Calculated properties

1. HfTi2Fe3Al6 in Imm2: r²SCAN (remark: doubtful) mean electron effective mass 3.65 electron masses
2. Mg2NaInSe4 in Cm: PET-MAD-S 1.6 (machine-learned potential) shear modulus (Hill average) 12.00 GPa, Young's modulus (Hill average) 32.41 GPa, Poisson's ratio (Hill average) 0.351, longitudinal speed of sound in a polycrystal 3.750 km/s, transverse speed of sound in a polycrystal 1.798 km/s, elastic Debye temperature 198.0 K